Simulation summary

Ba3Pt7Cu2 (R-3m), neutral Pt-on-Cu antisite, 36-atom cell, from the pure elements by r2SCAN -> defect formation enthalpy ΔH_f 0.0 eV
Bi3AsSe2 (C2/c, no. 15), neutral vacant Bi site (site 2 of 2), 36-atom cell, from the pure elements by r²SCAN+SOC (remark: doubtful: it includes the strain energy of another functional's geometry) -> defect formation enthalpy ΔH_f 0.2 eV
Ga2Al4N3P3 (P3m1, no. 156), neutral vacant Ga site (3-fold site), 48-atom cell, from the pure elements by PET-OMat-S (machine-learned potential) -> defect formation enthalpy ΔH_f 4.5 eV
Sr5Pd2Ag (Fmmm, no. 69), neutral vacant Sr site (4-fold site), 32-atom cell, from the pure elements by HSE06 (remark: doubtful: it includes the strain energy of another functional's geometry) -> defect formation enthalpy ΔH_f 0.5 eV
ordered SnS0.5Se1.5 (Pmn2_1, no. 31), neutral vacant S site, 24-atom cell, from the pure elements by PET-MAD-S 1.6+D3(BJ) (machine-learned potential) -> defect formation enthalpy ΔH_f 1.9 eV
ZnIn2 (Fm-3m, no. 225), neutral interstitial O atom, 24-atom cell, Zn-rich by LDA (remark: doubtful: it includes the strain energy of another functional's geometry) -> defect formation enthalpy ΔH_f -2.0 eV
Pt6PdAl (P4/mmm), neutral Al vacancy, 32-atom cell, from the pure elements by MACE-MPA-0 (machine-learned potential) -> defect formation enthalpy ΔH_f 3.5 eV
NbPd5Al (P4/mmm), neutral Al vacancy, 28-atom cell, from the pure elements by HSE06 (remark: doubtful: it includes the strain energy of another functional's geometry) -> defect formation enthalpy ΔH_f 2.7 eV
Ti6IrGe2 (P-62m, no. 189), neutral vacant Ti site (13-fold site), 27-atom cell, from the pure elements by r²SCAN+D3(BJ) -> defect formation enthalpy ΔH_f 3.2 eV
ScRhAu2 (P4/mmm), neutral Au-on-Sc antisite, 32-atom cell, from the pure elements by r²SCAN+SOC (remark: doubtful: it includes the strain energy of another functional's geometry) -> defect formation enthalpy ΔH_f 3.3 eV
Zr2ZnSi (Amm2, no. 38), neutral vacant Zr site (next to 4 Si and 3 Zn), 28-atom cell, from the pure elements by r²SCAN+rVV10 -> defect formation enthalpy ΔH_f 4.5 eV
CaFeTeO6 (P312, no. 149), neutral interstitial H atom, 27-atom cell, from the pure elements by LDA (remark: doubtful: it includes the strain energy of another functional's geometry) -> defect formation enthalpy ΔH_f 2.4 eV
ScZrNi2 (Fm-3m, no. 225), neutral Sc antisite on the Ni site, 32-atom cell, from the pure elements by PET-OMat-S (machine-learned potential) -> defect formation enthalpy ΔH_f 2.2 eV
Rb4AuICl2 (P2/m, no. 10), neutral vacant Au site, 32-atom cell, from the pure elements by LDA (remark: doubtful: it includes the strain energy of another functional's geometry) -> defect formation enthalpy ΔH_f 0.3 eV
Nb2Mo4IrAl (Pm, no. 6), neutral vacant Al site, 32-atom cell, from the pure elements by LDA (remark: doubtful: it includes the strain energy of another functional's geometry) -> defect formation enthalpy ΔH_f 4.1 eV
Nb3Ni2 (I4/mmm, no. 139), neutral vacant Nb site (14-fold site), 25-atom cell, Nb-rich by HSE06 (remark: doubtful: it includes the strain energy of another functional's geometry) -> defect formation enthalpy ΔH_f 3.0 eV
In5Ga2As7 (P1, no. 1), neutral vacant Ga site (site 2 of 2), 28-atom cell, from the pure elements by MACE-MPA-0 (machine-learned potential) -> defect formation enthalpy ΔH_f 2.1 eV
Y2Se3 (C2/m), neutral Se vacancy (site 1 of 2), 30-atom cell, Y-rich by PET-OMat-S (machine-learned potential) -> defect formation enthalpy ΔH_f 0.6 eV
cobalt antimonate (P-31m, no. 162), neutral Co antisite on the Sb site, 27-atom cell, from the pure elements by WC (remark: not the ground state) -> defect formation enthalpy ΔH_f 1.1 eV
RbMgBiCl6 (P312, no. 149), neutral interstitial Ar atom, 27-atom cell, from the pure elements by LDA (remark: doubtful: it includes the strain energy of another functional's geometry) -> defect formation enthalpy ΔH_f 0.2 eV
Ga2Al2NP3 (R3m, no. 160), neutral Al antisite on the P site (next to 3 Al and 1 Ga), 32-atom cell, from the pure elements by SCAN+rVV10 (remark: doubtful: it includes the strain energy of another functional's geometry) -> defect formation enthalpy ΔH_f 3.9 eV
Ca6RhPt (Amm2, no. 38), neutral vacant Ca site (site 1 of 4), 24-atom cell, from the pure elements by TM (remark: doubtful: it includes the strain energy of another functional's geometry) -> defect formation enthalpy ΔH_f 2.3 eV
Ra2CaPtO6 (Fm-3m, no. 225), neutral O self-interstitial, 40-atom cell, from the pure elements by LDA (remark: doubtful: it includes the strain energy of another functional's geometry) -> defect formation enthalpy ΔH_f 2.1 eV
La4Zn2In (R-3m, no. 166), neutral In antisite on the La site (10-fold site), 28-atom cell, from the pure elements by SevenNet-l3i5 (machine-learned potential) -> defect formation enthalpy ΔH_f 0.0 eV